- Cu6Zn (R-3), Cd substituting for Zn, 1 in 4: r2SCAN+SOC (remark: doubtful: it includes the strain energy of another functional's geometry) substitution energy 0.72 eV
- tetragonal Ge2 Sb1 Sc4 (I-42d, no. 122), point defect Bi_Sb, sublattice concentration 1/4: HSE06 hybrid DFT substitution energy 0.69 eV
- orthorhombic lithium scandium niobium nitride (LiSc2NbN4) (Fmm2, no. 42), point defect P_N (next to 1 Li, 1 Nb and 4 Sc), sublattice concentration 1/16: r2SCAN+D3(BJ) substitution energy 3.85 eV
- kesterite Cu2ZnGeS4 (I-4), Pb substituting for Zn, 1 in 5: r2SCAN+rVV10 substitution energy 2.00 eV
- rhombohedral rubidium lanthanum chloride (Rb3LaCl6) (R-3, no. 148), point defect Ba_La, sublattice concentration 1/4: r2SCAN meta-GGA substitution energy 4.06 eV
- tetragonal Ge1 Si5 V1 W2 (I4mm, no. 107), point defect Mo_V, sublattice concentration 1/4: HSE06 hybrid DFT substitution energy -0.12 eV
- monoclinic scandium indium aluminum nitride (ScIn2AlN4) (P2/m, no. 10), point defect Ge_Al, sublattice concentration 1/4: optB88-vdW (remark: doubtful: it includes the strain energy of another functional's geometry) substitution energy 3.32 eV
- orthorhombic potassium gallium antimonide (KGaSb4) (Pnma, no. 62), point defect Zn_Ga, sublattice concentration 1/8: r2SCAN meta-GGA substitution energy 0.73 eV
- rhombohedral potassium thallium iodide (KTlI2) (R-3m, no. 166), point defect Pb_Tl, sublattice concentration 1/7: rVV10 (remark: doubtful: it includes the strain energy of another functional's geometry) substitution energy 1.67 eV
- orthorhombic calcium titanium oxide (CaTi2O4) (Cmcm, no. 63), point defect Mo_Ti, sublattice concentration 1/12: r2SCAN meta-GGA substitution energy 3.41 eV
- LiScHf2O6 (R3), Co substituting for Li, 1 in 4: r2SCAN meta-GGA substitution energy 3.54 eV
- monoclinic N1 Nb1 O3 Zr1 (P2_1, no. 4), point defect Hf_Zr, sublattice concentration 1/4: HSE06 hybrid DFT (remark: doubtful) substitution energy -0.10 eV